Calculated properties

HSE06 ΔSCF on r2SCAN+rVV10 geometries predicts that a C atom (in C4H9AlO; bonded to 3 H and Al) of the adsorbed product of the step O-AlMe(OiPr)* + H → O-AlMe(OCMe2)* + H2 (earlier: AlMe2(OiPr) monomer binds at O-H and loses Me as CH4) on (101) surface of α-cristobalite SiO2 with a single-silanol density of 4.9 nm⁻² (adsorption density 0.61 nm⁻²) (remark: not checked against measurements; the product may have lower forms) has a C 1s binding energy shift relative to C bonded to 3 H and Al in gas-phase AlMe2(OiPr) of -0.53 eV.
RPBE ΔSCF on r2SCAN+rVV10 geometries predicts that a C atom (in C9H9O3Ru; bonded to O and Ru, and to 3 Ru of the surface; one of 2 alike) of the adsorbed product of the step Ru(dmbd)(CO)3 → C9H9O3Ru* + H* (Ru(dmbd)(CO)3 dissociates at a C-H bond of one of the diene's methyls; dmbd = 2,3-dimethylbutadiene) on O(2×2)/Ru(0001) surface with hcp-site O at 1/4 ML coverage (adsorption density 0.99 nm⁻²) (remark: not checked against measurements; the product may have lower forms) has a C 1s CLS with the bare-surface work function added, vs. gaseous Ru(dmbd)(CO)3 (C site bonded to O and Ru) of -2.18 eV.
HSE06 ΔSCF on r2SCAN+rVV10 geometries gives a C atom (in C2H5S; bonded to 2 H, C and S) of reacted EtSH (split into C2H5S (on Hf) and H (on O)) on bare monoclinic-phase HfO2 (-111) substrate (adsorption density 0.76 nm⁻²) (remark: not checked against measurements; other products may be lower) a core-level C 1s binding-energy shift (relative to C bonded to 2 H, C and S in gaseous EtSH) of -1.44 eV.